| Crystal | System | Method | Remark | Result |
|---|---|---|---|---|
| Ca-doped monoclinic HfO₂ (P21/c) with Ca on 3.12% of cation sites and charge-compensating vacancies on 1.56% of O sites | zero pressure, one Hf₃₁CaO₆₃ SQS | HSE06 on r2SCAN+rVV10 geometries | not checked against measurements | calculated band gap (counting any defect levels) 5.40 eV |
| wz-AlN:Mg,Si with 16.7% Mg and 16.7% Si as percentages of all cation sites | (0001) film, εxx = εyy = +3%, single SQS cell (Al₃₂Mg₈Si₈N₄₈) | HSE06 on r2SCAN+rVV10 geometries | this method missed its lab check | calculated band gap (counting any defect levels) 4.05 eV |
| W-substituted TiO₂ (rutile phase, 2 W replacing Ti, 1 Ti vacancy, 8 f.u. cell) | lowest-energy configuration found, relaxed to zero stress, space group C2/m | DFT (PBEsol) | not checked against measurements | calculated band gap 2.03 eV |
| t-ZrO₂ (P42/nmc) | lattice-matched to the polar phase's (011) plane under +3% biaxial strain, in its own preferred orientation by energy | r2SCAN+rVV10 | not checked against measurements; the tetragonal cell is distorted, and is tetragonal only on average | calculated band gap 4.35 eV |
| wz-AlN:Zn,Ta with 4.17% Zn and 2.08% Ta as percentages of all cation sites | zero pressure, one Al₄₅Zn₂TaN₄₈ SQS | hybrid DFT (HSE06) | this method missed its lab check | calculated band gap (counting any defect levels) 4.23 eV |
| rock salt GaN with Sc on 29.2% of the cation sites | stress-free, one quasi-random Ga34Sc14N48 cell | HSE06 on r2SCAN+rVV10 geometries | this method missed its lab check | calculated band gap (counting any defect levels) 3.17 eV |
| zinc blende AlN with Ca on 25% of the cation sites and Ti on 25% of the cation sites | stress-free, one quasi-random Al24Ca12Ti12N48 cell | HSE06 on r2SCAN+rVV10 geometries | this method missed its lab check | calculated band gap (counting any defect levels) 1.90 eV |
| Lu/Ta-codoped Hf₀.₅Zr₀.₅O₂ in the antipolar Pbca phase, 12.5 cation% Lu and 12.5 cation% Ta | zero pressure, one Hf₁₂Zr₁₂Lu₄Ta₄O₆₄ SQS | HSE06 on r2SCAN+rVV10 geometries | not checked against measurements | calculated band gap (counting any defect levels) 5.12 eV |
| wurtzite Al0.67Sc0.33N with Ga on 8.33% of the cation sites | (0001) film at +3% biaxial strain, one quasi-random Al28Sc16Ga4N48 cell, uniform polarization reversal through the layered hexagonal structure | HSE06 on r2SCAN+rVV10 geometries | - | calculated band gap (at the transition state) 2.71 eV |
| Ti/C co-doped Al₀.₆₇Sc₀.₃₃N (2.08% Ti on metal sites, 2.08% C on anion sites) constrained to the flat-layered hexagonal geometry | zero pressure, one Al₃₁Sc₁₆TiCN₄₇ SQS | DFT (r2SCAN) | the same calculation in HSE06 missed its lab check | calculated band gap (counting any defect levels) 1.58 eV |
| 180° domain wall of (010) orientation in HfO₂ in its polar orthorhombic Pca2_1 structure | tetragonal motif preserved, 0.5 u.c. polar-layer shift, strains εaa = 0% and εbb = +1.5% transverse to the polarization | r2SCAN+rVV10 | not checked against measurements | calculated band gap (of a single domain, on the supercell's k-mesh) 4.96 eV; calculated band gap (with the walls, on the supercell's k-mesh) 4.92 eV; valence-band offset relative to a single domain 0.05 eV; CBO relative to a single domain 0.00 eV |
| TiO₂/ZrO₂ superlattice (rutile phase, (100) stacking) | space group P2, fully relaxed cell, 5/1 cation-plane repeat | HSE06 on r2SCAN+rVV10 geometries | not checked against measurements; the rutile cell can't hold a distortion that may lower it | calculated band gap 3.55 eV |